{"compound": "zinc blende GaAs", "space_group": "F-43m", "system": "defect pair of Ga-site Be and an As vacancy defect, charge +1, spin 1/2, about Cs symmetry, nucleus: As with 4 Ga at 2.45 to 2.47 Å, 2.45 Å from the atom with the most spin", "method": "HSE06", "remark": "this charge is never the stable one", "eQV_zz/h at the ⁷⁵As nucleus [MHz]": 19.9, "asymmetry parameter η": 0.67, "Voronoi spin population of the atom [electrons]": 0.048, "spin-up minus spin-down s occupation in the atom's PAW sphere [electrons]": 0.002, "l = 1 component of the spin population in the atom's PAW sphere [electrons]": 0.020, "atomic d spin population ρ_d (PAW sphere) [electrons]": 0.002}